Simulation summary

| compound | case | theory | remark | integrated IR absorption intensity per cell, polarised along the surface normal [km/mol] |
|---|---|---|---|---|
| α-cristobalite SiO2(101) with 4.9 single silanols per nm² | band of the O-H stretch of weakly hydrogen-bonded OH bonded to Si (the higher in wavenumber of 2 such; 2 modes per cell) at the reacting site before the step O-H* + Hf(MeCp)2Me(OMe) → O-Hf(MeCp)2Me* + MeOH, 1.6 nm² cell | r2SCAN+rVV10 | not checked against measurements | 10 |
| chlorine-terminated Si(001) 2×1 surface | band of the Ge-Si stretch of Si bonded to three Cl and Ge (mixed with the symmetric Si-Cl stretch of Cl bonded to Si; skeletal bend at Si bonded to three Cl and Ge; one mode per cell) at the reacting site after the step SiCl2(g) + Cl* → SiCl3* (at a surface Ge atom next to Ge), simulation cell of 2.4 nm² | r2SCAN+rVV10 | not checked against measurements; the product may have lower forms | 0.6 |